Relaxed structures from a DFT study of Ca on Y's site next to Si on Y's site in Y2O3 (Ia-3)

They can include metastable forms and reference structures, such as a clean host or a free molecule. Learned potentials proposed many of the starting structures, and made any amorphous part.

A periodic cell (CaO96SiY62, charge +1, net moment 1 μB), relaxed in HSE06:
160
Lattice="0 -10.5872 -10.5872 10.5872 0 10.5872 -10.5872 -10.5872 0" pbc="T T T"
O -1.606 -11.852 -9.421
O -4.14 -14.282 -9.321
O -6.571 -16.998 -8.959
Y -7.961 -18.55 -8.056
Y -0.32 -10.599 -7.953
Y -4.956 -15.862 -7.94
Y -2.641 -13.23 -7.941
O -6.171 -20.255 -6.926
O -6.566 -14.704 -6.891
O -4.024 -11.743 -6.89
O 1.319 -9.403 -6.897
O -4.192 -17.51 -6.56
O -1.154 -12.186 -6.568
O -8.945 -17.155 -6.47
O -3.692 -14.615 -6.445
O -1.58 -9.314 -6.449
Y -5.295 -13.224 -5.635
Y 0.015 -7.928 -5.65
Y -2.641 -16.216 -5.29
Y -7.934 -15.525 -5.293
Y -2.639 -10.926 -5.296
Y 2.619 -10.226 -5.286
Y 0.009 -13.249 -4.972
Y -5.222 -18.518 -4.91
O -6.875 -17.165 -4.165
O 1.62 -11.839 -4.168
O -3.669 -19.898 -4.121
O -1.605 -14.617 -4.14
O -3.689 -9.318 -4.112
O -1.163 -17.481 -4.023
O -6.452 -14.272 -4.004
O -4.138 -12.185 -4.014
O 1.168 -8.983 -4.027
O -1.151 -6.904 -4.019
O 4.041 -9.405 -3.783
O -4.036 -17.06 -3.692
O -9.312 -14.711 -3.678
O 1.276 -14.709 -3.676
O -1.263 -11.748 -3.694
Y -2.633 -13.231 -2.663
Y 2.651 -13.234 -2.652
Y 5.64 -10.595 -2.654
Y -2.629 -18.532 -2.624
Y -5.646 -15.862 -2.632
Y -0.334 -15.879 -2.648
Y -7.942 -13.219 -2.613
Y -4.951 -10.586 -2.637
Y 0.34 -10.586 -2.648
Y -2.646 -7.937 -2.64
Y 2.648 -7.93 -2.647
Y -0.341 -5.289 -2.636
O -1.282 -20.018 -1.603
O 1.272 -17.041 -1.598
O -4.036 -14.69 -1.585
O 4.022 -11.726 -1.621
O -1.28 -9.454 -1.589
O 1.271 -6.466 -1.61
O -6.543 -11.744 -1.496
O -1.163 -14.283 -1.271
O -9.424 -12.185 -1.281
O 1.156 -12.191 -1.285
O 6.439 -8.989 -1.28
O 4.138 -6.895 -1.284
O -1.163 -3.69 -1.265
O -1.603 -17.149 -1.156
O 3.685 -14.595 -1.161
O -3.668 -11.866 -1.165
O 6.893 -11.853 -1.179
O 1.603 -9.316 -1.169
O -4.129 -8.996 -1.221
O -1.6 -6.571 -1.152
O -6.868 -14.582 -1.108
Y 0.002 -18.539 -0.352
Y -5.24 -13.204 -0.322
Y 5.295 -13.232 -0.349
Y -0.008 -7.946 -0.338
Y 2.644 -16.212 -0.007
Y -2.648 -15.546 -0.006
Y 2.646 -10.931 -0.001
Y -7.933 -10.837 0.04
Y -2.661 -10.26 -0.013
Y 7.94 -10.247 0.005
Y 2.638 -5.64 0.011
Y -2.643 -4.954 0.01
Y 0.004 -13.232 0.333
Y -5.356 -7.919 0.321
Y 5.291 -7.946 0.344
Y 0.029 -2.636 0.349
O -7.102 -9.045 0.883
O -1.622 -11.86 1.149
O 1.563 -4.059 1.114
O 1.591 -14.607 1.155
O 3.688 -9.323 1.156
O -3.693 -6.611 1.177
O 6.905 -6.57 1.153
O 1.153 -17.484 1.276
O -4.165 -14.276 1.279
O 4.129 -12.192 1.264
O -1.254 -8.992 1.276
O 9.439 -8.986 1.271
O 1.151 -6.932 1.269
O -1.29 -14.709 1.608
O -6.079 -11.661 1.606
O 1.251 -11.741 1.598
O 6.566 -9.428 1.605
O 4.022 -6.464 1.603
O -1.287 -4.136 1.611
O 1.291 -1.112 1.556
O -4.235 -9.622 1.763
Y -2.651 -13.252 2.597
Y 2.646 -13.224 2.646
Si -5.266 -10.628 2.625
Y -0.37 -10.588 2.646
Y 4.948 -10.586 2.648
Y 2.64 -7.949 2.647
Y 7.952 -7.949 2.645
Y 0.343 -5.285 2.635
Ca 2.631 -2.68 2.637
Y 0.354 -15.875 2.654
Y -2.671 -7.933 2.688
Y 5.632 -5.321 2.655
O -4.253 -11.603 3.561
O 1.25 -9.445 3.683
O -1.311 -6.474 3.68
O 9.334 -6.45 3.689
O 4.077 -4.197 3.745
O 1.149 -14.265 4.025
O -1.246 -12.188 4.015
O 4.133 -8.983 4.029
O 6.47 -6.899 4.032
O 1.123 -3.747 4.044
O 3.685 -11.853 4.131
O -1.628 -9.325 4.139
O 1.591 -6.586 4.132
O 6.948 -3.995 4.127
O 3.515 -1.479 4.461
Y 0 -7.945 4.948
Y 5.324 -2.753 4.982
Y -2.658 -10.921 5.308
Y 2.644 -10.24 5.293
Y 7.963 -5.65 5.298
Y 2.636 -4.96 5.273
Y -0.005 -13.232 5.641
Y 5.293 -7.94 5.643
O 1.607 -11.86 6.453
O 3.691 -6.573 6.456
O 8.99 -4.024 6.458
O 6.47 -1.607 6.523
O 1.162 -8.977 6.554
O 4.148 -3.692 6.572
O -1.284 -11.731 6.875
O 4.024 -9.443 6.914
O 6.573 -6.452 6.902
Y 0.347 -10.59 7.937
Y 2.645 -7.944 7.943
Y 4.954 -5.294 7.939
Y 7.953 -2.652 7.95
O 6.568 -4.132 8.983
O 4.146 -6.864 9.308
O 1.562 -9.333 9.387

A periodic cell (CaO96SiY62), relaxed in HSE06:
160
Lattice="0 -10.5872 -10.5872 10.5872 0 10.5872 -10.5872 -10.5872 0" pbc="T T T"
O -1.612 -11.863 -9.43
O -4.134 -14.306 -9.319
O -6.556 -17.04 -8.995
Y -7.901 -18.549 -7.956
Y -4.944 -15.924 -7.944
Y -2.647 -13.249 -7.946
Y -0.349 -10.584 -7.948
O -6.557 -14.73 -6.899
O -4.029 -11.758 -6.898
O 1.265 -9.429 -6.9
O -4.109 -17.525 -6.576
O -1.159 -12.197 -6.565
O -6.483 -19.517 -6.531
O -8.987 -17.15 -6.463
O -3.689 -14.623 -6.451
O -1.608 -9.316 -6.468
Y -5.289 -13.247 -5.635
Y 0.001 -7.946 -5.646
Y -2.653 -16.239 -5.304
Y -7.942 -15.546 -5.295
Y -2.651 -10.932 -5.315
Y 2.659 -10.231 -5.309
Y 0.009 -13.23 -4.954
Y -5.304 -18.536 -4.948
O -3.665 -9.316 -4.183
O -3.696 -19.906 -4.118
O -6.909 -17.148 -4.11
O -1.617 -14.579 -4.122
O 1.572 -11.835 -4.088
O -1.157 -17.471 -4.027
O -6.451 -14.28 -4.024
O -4.122 -12.196 -3.984
O 1.109 -8.995 -3.988
O -1.176 -6.928 -4.015
O -4.021 -17.023 -3.681
O -9.32 -14.729 -3.686
O 1.269 -14.713 -3.691
O -1.277 -11.703 -3.681
O 4.008 -9.428 -3.664
Y -2.609 -13.211 -2.656
Y 2.665 -13.236 -2.651
Y -4.971 -10.525 -2.67
Y -2.649 -18.524 -2.646
Y -5.634 -15.869 -2.643
Y -0.344 -15.878 -2.648
Y -7.937 -13.234 -2.648
Y 0.34 -10.637 -2.626
Y 5.639 -10.585 -2.639
Y -2.739 -7.941 -2.619
Y 2.624 -7.938 -2.634
Y -0.346 -5.324 -2.645
O -1.271 -20.013 -1.61
O 1.261 -17.041 -1.616
O -4.01 -14.631 -1.602
O -6.519 -11.743 -1.61
O 4.02 -11.738 -1.592
O -4.426 -8.761 -1.564
O 1.266 -6.456 -1.589
O -1.149 -14.252 -1.271
O -9.414 -12.196 -1.271
O 1.171 -12.205 -1.272
O 6.457 -8.977 -1.263
O 4.135 -6.894 -1.267
O -1.16 -3.722 -1.265
O -1.611 -17.13 -1.158
O -6.875 -14.594 -1.154
O 3.689 -14.597 -1.157
O 6.899 -11.863 -1.15
O -1.608 -6.629 -1.154
O -1.611 -9.749 -1.091
O 1.505 -9.334 -1.147
O -3.544 -11.617 -0.973
Y 0.001 -18.523 -0.351
Y -5.315 -13.202 -0.32
Y 5.296 -13.24 -0.339
Y -0.019 -7.951 -0.247
Y 2.646 -16.228 0.005
Y -2.644 -15.502 0.001
Y -7.916 -10.931 0.019
Y 2.643 -10.933 0.004
Si -2.616 -10.576 -0.021
Y 7.94 -10.239 -0.001
Y 2.653 -5.624 0.002
Y -2.647 -4.971 0.002
Y -5.266 -7.975 0.248
Y 0.014 -13.215 0.333
Y 5.296 -7.931 0.349
Y 0.005 -2.648 0.342
O -1.708 -11.622 0.945
O -3.569 -9.685 1.01
O 1.59 -14.592 1.147
O -6.827 -9.3 1.107
O 3.678 -9.315 1.144
O -6.515 -12.269 1.235
O -3.683 -6.621 1.156
O 6.908 -6.544 1.15
O 1.594 -4.012 1.161
O 1.152 -17.475 1.264
O -4.132 -14.255 1.265
O 4.123 -12.19 1.271
O 9.423 -8.979 1.262
O 1.211 -6.848 1.251
O -0.84 -8.762 1.549
O -1.272 -14.63 1.596
O 1.24 -11.751 1.598
O 6.559 -9.423 1.608
O 4.037 -6.453 1.609
O -1.276 -4.147 1.601
O 1.26 -1.144 1.6
Y 0.345 -15.876 2.642
Ca -5.625 -10.633 2.628
Y 4.946 -10.587 2.646
Y -2.556 -7.964 2.594
Y 2.644 -7.934 2.642
Y 7.94 -7.935 2.64
Y 0.352 -5.292 2.642
Y 5.64 -5.283 2.646
Y -2.699 -13.198 2.666
Y 2.649 -13.242 2.652
Y -0.313 -10.529 2.665
Y 2.646 -2.626 2.655
O -3.994 -11.748 3.726
O 1.289 -9.438 3.718
O -1.277 -6.456 3.679
O 9.317 -6.443 3.678
O 4.027 -4.139 3.693
O 1.165 -14.281 4.022
O -1.151 -12.197 3.976
O 4.141 -8.98 4.01
O 6.451 -6.886 4.02
O 1.146 -3.698 4.035
O 3.694 -11.866 4.134
O 1.603 -6.567 4.133
O 6.917 -4.007 4.113
O -1.624 -9.324 4.169
O 3.647 -1.3 4.187
Y -0.001 -7.94 4.949
Y 5.283 -2.622 4.947
Y -2.653 -10.937 5.305
Y 2.647 -10.251 5.294
Y 7.947 -5.642 5.292
Y 2.65 -4.947 5.29
Y -0.003 -13.241 5.633
Y 5.292 -7.935 5.629
O 1.605 -11.865 6.451
O 3.693 -6.566 6.452
O 8.985 -4.034 6.452
O 1.155 -8.982 6.57
O 4.137 -3.694 6.567
O 6.446 -1.613 6.586
O -1.263 -11.763 6.898
O 4.012 -9.436 6.862
O 6.574 -6.447 6.898
Y 0.351 -10.589 7.944
Y 2.652 -7.942 7.947
Y 4.942 -5.296 7.947
Y 7.941 -2.658 7.945
O 6.567 -4.149 8.991
O 4.093 -6.852 9.333
O 1.606 -9.317 9.43

A periodic cell (CaO96SiY62, charge -2), relaxed in HSE06:
160
Lattice="0 -10.5872 -10.5872 10.5872 0 10.5872 -10.5872 -10.5872 0" pbc="T T T"
O -1.581 -11.894 -9.456
O -4.147 -14.29 -9.303
O -6.574 -17.037 -8.963
Y -2.624 -13.294 -7.968
Y -0.307 -10.617 -7.952
Y -7.938 -18.529 -7.944
Y -4.952 -15.889 -7.945
O -4.02 -11.895 -6.979
O -6.569 -14.707 -6.896
O 1.311 -9.449 -6.916
O -6.442 -19.569 -6.563
O -4.134 -17.494 -6.562
O -1.199 -12.184 -6.586
O -8.977 -17.142 -6.455
O -3.688 -14.645 -6.451
O -1.485 -9.354 -6.436
Y -5.29 -13.245 -5.653
Y 0.01 -7.927 -5.635
Y -2.739 -10.886 -5.439
Y -2.645 -16.227 -5.292
Y -7.948 -15.529 -5.291
Y 2.649 -10.244 -5.292
Y -5.292 -18.528 -4.95
Y -0.037 -13.194 -4.945
O -4.102 -9.095 -4.416
O -3.683 -19.902 -4.158
O -6.896 -17.147 -4.139
O -1.638 -14.585 -4.134
O -4.159 -12.105 -4.064
O 1.583 -11.837 -4.139
O -1.089 -6.864 -4.06
O -1.154 -17.457 -4.025
O -6.437 -14.277 -4.023
O 1.181 -8.977 -4.023
O -4.026 -17.038 -3.694
O -9.3 -14.722 -3.681
O 1.212 -14.654 -3.671
O -1.319 -11.685 -3.725
O 4.032 -9.426 -3.697
Y -2.642 -18.525 -2.661
Y -2.671 -13.179 -2.665
Y 5.642 -10.591 -2.661
Y -5.04 -10.516 -2.671
Ca -2.745 -7.843 -2.66
Y -5.639 -15.883 -2.646
Y -0.359 -15.856 -2.633
Y -7.928 -13.228 -2.649
Y 2.632 -13.215 -2.634
Y 0.317 -10.559 -2.645
Y 2.648 -7.944 -2.647
Y -0.354 -5.321 -2.647
O -1.271 -19.998 -1.631
O -4.027 -14.722 -1.606
O -6.541 -11.799 -1.561
O 4.017 -11.713 -1.591
O -1.25 -9.457 -1.557
O 1.296 -6.452 -1.604
O 1.216 -17.016 -1.546
O -1.188 -14.253 -1.263
O -9.413 -12.202 -1.278
O 1.146 -12.164 -1.253
O -4.2 -9.039 -1.257
O 6.452 -8.97 -1.319
O 4.153 -6.909 -1.268
O -1.171 -3.672 -1.291
O -1.647 -17.145 -1.154
O -6.898 -14.629 -1.162
O -3.694 -11.867 -1.161
O 6.892 -11.853 -1.193
O 1.637 -9.308 -1.155
O 3.651 -14.58 -1.138
O -1.537 -6.526 -1.101
Y -0.022 -7.944 -0.355
Y -0.01 -18.519 -0.333
Y -5.289 -13.238 -0.344
Y 5.283 -13.234 -0.343
Y 7.968 -10.283 -0.058
Y 2.639 -16.215 0.002
Y -2.662 -15.542 0.014
Y -7.932 -10.932 -0.012
Y 2.655 -10.912 0.027
Y -2.66 -10.229 -0.036
Y 2.659 -5.66 -0.001
Y -2.662 -4.961 -0.037
Y 5.315 -7.96 0.339
Y -5.297 -7.949 0.338
Y 0.01 -2.673 0.319
Y -0.009 -13.22 0.351
O 1.589 -14.597 1.182
O -1.611 -11.851 1.174
O -6.897 -9.325 1.166
O -3.697 -6.57 1.161
O 6.895 -6.599 1.234
O 1.62 -4.042 1.153
O 1.145 -17.485 1.293
O -4.153 -14.312 1.293
O -6.441 -12.198 1.284
O 4.133 -12.184 1.287
O 3.713 -9.305 1.251
O -1.154 -8.973 1.289
O 9.433 -9.036 1.274
O 1.201 -6.923 1.292
O 6.575 -9.501 1.439
O -1.28 -14.72 1.601
O 1.268 -11.733 1.615
O -4.02 -9.429 1.624
O 4.048 -6.457 1.613
O -1.255 -4.17 1.568
O 1.288 -1.184 1.588
Y -5.636 -10.589 2.648
Y -2.647 -7.94 2.641
Y 0.352 -5.295 2.641
Y 2.652 -2.658 2.647
Y 0.32 -15.892 2.658
Y -2.648 -13.241 2.653
Y 2.648 -13.208 2.657
Y -0.339 -10.57 2.651
Y 5.052 -10.584 2.668
Y 7.938 -8.084 2.665
Y 2.669 -7.891 2.694
Y 5.639 -5.319 2.689
O 9.275 -6.506 3.65
O -4.018 -11.76 3.686
O 1.325 -9.403 3.694
O -1.274 -6.442 3.685
O 4.02 -4.144 3.681
O 1.155 -14.274 4.03
O -1.155 -12.19 4.022
O 1.115 -3.653 4.008
O 3.721 -11.806 4.148
O -1.586 -9.314 4.142
O 1.59 -6.534 4.13
O 6.893 -4.066 4.128
O 3.691 -1.275 4.136
O 6.331 -7.046 4.205
O 4.286 -8.842 4.254
Si 5.928 -8.632 4.655
Y 5.289 -2.662 4.944
Y 0.011 -7.926 4.952
Y -2.637 -10.939 5.296
Y 2.619 -4.922 5.34
Y 2.667 -10.223 5.382
Y 7.927 -5.654 5.382
Y 0.001 -13.232 5.649
O 1.596 -11.865 6.445
O 9.011 -4.003 6.432
O 6.453 -1.601 6.542
O 1.093 -8.975 6.565
O 4.11 -3.615 6.556
O 3.408 -6.383 6.656
O -1.277 -11.74 6.908
O 6.722 -6.089 7.058
O 3.741 -9.667 7.158
Y 0.355 -10.576 7.944
Y 2.662 -7.923 7.939
Y 4.921 -5.33 7.894
Y 7.909 -2.69 7.923
O 6.529 -4.069 9.047
O 4.121 -6.898 9.365
O 1.547 -9.323 9.491

A periodic cell (CaO96SiY62, charge +1, net moment 1 μB), relaxed in DD-r2SCAN (26.7% exact exchange):
160
Lattice="0 -10.5661 -10.5661 10.5661 0 10.5661 -10.5661 -10.5661 0" pbc="T T T"
O -1.604 -11.829 -9.402
O -4.132 -14.253 -9.303
O -6.556 -16.966 -8.941
Y -7.937 -18.517 -8.033
Y -4.948 -15.83 -7.925
Y -2.637 -13.204 -7.925
Y -0.319 -10.58 -7.936
O -6.155 -20.201 -6.912
O -6.554 -14.676 -6.878
O -4.018 -11.72 -6.877
O 1.315 -9.387 -6.885
O -4.183 -17.474 -6.551
O -1.154 -12.163 -6.554
O -8.927 -17.124 -6.457
O -3.686 -14.586 -6.432
O -1.578 -9.297 -6.436
Y -5.287 -13.199 -5.621
Y 0.014 -7.913 -5.637
Y -2.638 -16.184 -5.28
Y -7.92 -15.498 -5.283
Y -2.636 -10.904 -5.285
Y 2.609 -10.206 -5.276
Y 0.008 -13.223 -4.964
Y -5.219 -18.49 -4.915
O -6.863 -17.136 -4.16
O 1.616 -11.815 -4.159
O -3.667 -19.861 -4.116
O -1.604 -14.589 -4.131
O -3.684 -9.301 -4.103
O -1.164 -17.449 -4.016
O -6.44 -14.245 -3.997
O -4.132 -12.162 -4.005
O 1.165 -8.966 -4.021
O -1.149 -6.892 -4.012
O 4.03 -9.391 -3.776
O -4.032 -17.029 -3.689
O -9.295 -14.683 -3.671
O 1.271 -14.681 -3.67
O -1.262 -11.726 -3.686
Y -2.631 -13.207 -2.657
Y -2.628 -18.495 -2.621
Y -5.632 -15.835 -2.629
Y -0.334 -15.849 -2.644
Y -7.927 -13.194 -2.607
Y 2.643 -13.208 -2.648
Y -4.945 -10.567 -2.631
Y 0.336 -10.568 -2.644
Y 5.625 -10.575 -2.65
Y -2.642 -7.923 -2.635
Y 2.643 -7.917 -2.643
Y -0.339 -5.28 -2.631
O -1.281 -19.979 -1.601
O 1.268 -17.009 -1.595
O -4.031 -14.662 -1.581
O 4.012 -11.704 -1.618
O -1.28 -9.437 -1.585
O 1.268 -6.456 -1.608
O -6.531 -11.721 -1.492
O -1.163 -14.255 -1.268
O -9.405 -12.161 -1.276
O 1.152 -12.168 -1.281
O 6.424 -8.973 -1.278
O 4.129 -6.883 -1.283
O -1.161 -3.683 -1.262
O -1.602 -17.115 -1.155
O 3.676 -14.568 -1.159
O -3.665 -11.844 -1.161
O 6.877 -11.83 -1.177
O 1.599 -9.3 -1.167
O -4.122 -8.979 -1.219
O -1.598 -6.559 -1.15
O -6.855 -14.554 -1.105
Y 0.002 -18.503 -0.348
Y -5.235 -13.177 -0.316
Y 5.282 -13.207 -0.347
Y -0.01 -7.933 -0.337
Y 2.638 -16.182 -0.006
Y -2.644 -15.517 -0.006
Y 2.638 -10.909 -0.001
Y -7.918 -10.817 0.044
Y -2.659 -10.241 -0.012
Y 7.923 -10.23 0.004
Y 2.632 -5.63 0.009
Y -2.639 -4.947 0.009
Y 0.001 -13.207 0.331
Y -5.343 -7.904 0.319
Y 5.279 -7.932 0.341
Y 0.026 -2.632 0.347
O -7.085 -9.03 0.883
O -1.622 -11.836 1.148
O 1.56 -4.054 1.11
O 1.587 -14.579 1.152
O 3.679 -9.306 1.154
O -3.685 -6.598 1.172
O 6.89 -6.559 1.151
O 1.152 -17.452 1.274
O -4.159 -14.248 1.278
O 4.119 -12.169 1.261
O -1.252 -8.975 1.273
O 9.418 -8.97 1.268
O 1.147 -6.92 1.266
O -1.289 -14.68 1.606
O 1.246 -11.719 1.596
O -6.07 -11.628 1.615
O 6.551 -9.41 1.601
O 4.014 -6.454 1.6
O -1.285 -4.129 1.608
O 1.288 -1.115 1.557
O -4.229 -9.604 1.762
Y 0.351 -15.846 2.646
Y -2.649 -13.224 2.592
Y 2.638 -13.2 2.64
Si -5.258 -10.597 2.624
Y -0.368 -10.568 2.64
Y 4.938 -10.567 2.643
Y 2.634 -7.934 2.642
Y 7.935 -7.935 2.639
Y 0.34 -5.275 2.63
Y 5.619 -5.314 2.649
Ca 2.629 -2.682 2.622
Y -2.667 -7.919 2.68
O -4.256 -11.572 3.557
O 1.246 -9.427 3.676
O -1.308 -6.462 3.671
O 9.314 -6.439 3.681
O 4.069 -4.188 3.734
O 1.145 -14.238 4.017
O -1.247 -12.165 4.007
O 4.124 -8.966 4.021
O 6.456 -6.888 4.024
O 1.124 -3.736 4.033
O 3.676 -11.831 4.123
O -1.628 -9.308 4.129
O 1.586 -6.573 4.124
O 6.934 -3.989 4.118
O 3.499 -1.488 4.446
Y -0.002 -7.93 4.94
Y 5.317 -2.751 4.971
Y -2.656 -10.898 5.296
Y 2.637 -10.223 5.283
Y 7.946 -5.639 5.287
Y 2.629 -4.951 5.261
Y -0.007 -13.206 5.627
Y 5.281 -7.925 5.631
O 1.603 -11.838 6.441
O 3.682 -6.56 6.442
O 8.97 -4.018 6.444
O 1.157 -8.96 6.541
O 6.455 -1.606 6.509
O 4.137 -3.683 6.556
O -1.284 -11.708 6.861
O 4.014 -9.426 6.9
O 6.559 -6.439 6.888
Y 0.342 -10.57 7.923
Y 2.638 -7.93 7.929
Y 4.943 -5.284 7.923
Y 7.936 -2.647 7.934
O 6.553 -4.124 8.964
O 4.137 -6.852 9.289
O 1.558 -9.316 9.37

A periodic cell (CaO96SiY62), relaxed in DD-r2SCAN (26.7% exact exchange):
160
Lattice="0 -10.5661 -10.5661 10.5661 0 10.5661 -10.5661 -10.5661 0" pbc="T T T"
O -1.61 -11.839 -9.41
O -4.127 -14.277 -9.3
O -6.542 -17.007 -8.977
Y -7.887 -18.512 -7.94
Y -4.936 -15.892 -7.927
Y -2.643 -13.222 -7.93
Y -0.348 -10.562 -7.932
O -6.544 -14.7 -6.885
O -4.022 -11.734 -6.885
O 1.261 -9.409 -6.885
O -4.101 -17.492 -6.562
O -1.158 -12.172 -6.551
O -6.469 -19.48 -6.519
O -1.606 -9.297 -6.455
O -8.969 -17.115 -6.45
O -3.682 -14.593 -6.438
Y -5.279 -13.22 -5.622
Y 0 -7.929 -5.632
Y -2.646 -16.204 -5.293
Y -7.926 -15.516 -5.283
Y -2.646 -10.908 -5.304
Y 2.652 -10.212 -5.296
Y -5.293 -18.499 -4.939
Y 0.008 -13.201 -4.944
O -3.657 -9.298 -4.174
O -3.688 -19.866 -4.109
O -6.896 -17.113 -4.101
O -1.615 -14.55 -4.113
O 1.567 -11.808 -4.078
O -1.154 -17.436 -4.018
O -6.438 -14.251 -4.016
O -4.115 -12.171 -3.976
O 1.105 -8.975 -3.978
O -1.175 -6.915 -4.006
O -4.013 -16.988 -3.673
O -9.302 -14.699 -3.678
O 1.266 -14.681 -3.682
O -1.277 -11.677 -3.672
O 3.999 -9.408 -3.656
Y -4.962 -10.506 -2.664
Y -2.644 -18.486 -2.641
Y -5.621 -15.836 -2.636
Y -0.342 -15.845 -2.642
Y -7.921 -13.207 -2.642
Y -2.606 -13.182 -2.648
Y 2.658 -13.207 -2.646
Y 0.331 -10.611 -2.615
Y 5.625 -10.563 -2.632
Y -2.729 -7.929 -2.612
Y 2.618 -7.922 -2.627
Y -0.344 -5.312 -2.639
O -1.269 -19.972 -1.606
O 1.258 -17.005 -1.612
O -4.003 -14.601 -1.598
O -6.506 -11.719 -1.607
O 4.011 -11.713 -1.588
O -4.415 -8.746 -1.558
O 1.262 -6.442 -1.584
O -1.148 -14.221 -1.267
O -9.395 -12.171 -1.268
O 1.167 -12.178 -1.268
O 6.443 -8.958 -1.26
O 4.126 -6.879 -1.264
O -1.158 -3.714 -1.261
O -1.608 -17.095 -1.155
O -6.861 -14.563 -1.15
O 3.68 -14.567 -1.154
O -1.606 -6.614 -1.151
O 6.885 -11.838 -1.148
O -1.609 -9.733 -1.085
O 1.502 -9.314 -1.143
O -3.534 -11.591 -0.969
Y 0.001 -18.486 -0.348
Y -5.302 -13.173 -0.317
Y 5.284 -13.213 -0.336
Y -0.02 -7.933 -0.245
Y 2.641 -16.193 0.005
Y -2.639 -15.473 0.002
Y -7.901 -10.906 0.02
Y 2.636 -10.908 0.005
Si -2.611 -10.556 -0.021
Y 7.924 -10.219 0
Y 2.648 -5.609 0.003
Y -2.642 -4.963 0.003
Y -5.255 -7.96 0.249
Y 0.012 -13.186 0.332
Y 5.285 -7.915 0.347
Y 0.004 -2.642 0.341
O -1.708 -11.596 0.941
O -3.559 -9.668 1.004
O 1.586 -14.562 1.145
O -6.815 -9.281 1.107
O 3.67 -9.296 1.143
O 6.894 -6.53 1.149
O -6.5 -12.241 1.235
O 1.208 -6.833 1.25
O -3.676 -6.608 1.155
O 1.591 -4.002 1.16
O 1.149 -17.44 1.262
O -4.123 -14.225 1.261
O 4.114 -12.165 1.268
O 9.403 -8.959 1.26
O -0.842 -8.747 1.545
O -1.27 -14.599 1.594
O 1.237 -11.727 1.596
O 6.546 -9.404 1.606
O 4.028 -6.439 1.607
O -1.274 -4.138 1.598
O 1.256 -1.141 1.598
Y 0.342 -15.843 2.637
Y 2.643 -13.215 2.647
Ca -5.612 -10.608 2.622
Y 4.937 -10.565 2.642
Y -2.557 -7.953 2.589
Y 2.637 -7.917 2.638
Y 7.923 -7.918 2.636
Y 0.349 -5.281 2.638
Y 5.627 -5.271 2.641
Y -2.693 -13.167 2.657
Y -0.312 -10.51 2.66
Y 2.64 -2.62 2.651
O -3.987 -11.72 3.717
O 1.286 -9.418 3.71
O -1.276 -6.445 3.671
O 9.297 -6.429 3.672
O 4.018 -4.13 3.686
O 1.162 -14.252 4.015
O -1.149 -12.173 3.968
O 4.133 -8.961 4.003
O 6.437 -6.871 4.013
O 1.143 -3.688 4.027
O 3.685 -11.841 4.126
O 1.599 -6.553 4.126
O 6.903 -3.997 4.105
O -1.621 -9.306 4.162
O 3.64 -1.295 4.178
Y -0.002 -7.924 4.94
Y 5.272 -2.615 4.938
Y -2.648 -10.913 5.296
Y 2.642 -10.231 5.284
Y 7.93 -5.627 5.282
Y 2.645 -4.937 5.281
Y -0.004 -13.214 5.621
Y 5.282 -7.919 5.619
O 1.602 -11.841 6.439
O 3.685 -6.551 6.44
O 8.966 -4.026 6.441
O 1.153 -8.963 6.558
O 4.128 -3.684 6.554
O 6.433 -1.609 6.573
O 4.005 -9.416 6.85
O -1.261 -11.739 6.886
O 6.561 -6.435 6.886
Y 0.349 -10.567 7.928
Y 2.648 -7.926 7.933
Y 4.934 -5.285 7.931
Y 7.925 -2.652 7.931
O 6.553 -4.14 8.974
O 4.086 -6.838 9.315
O 1.603 -9.298 9.413
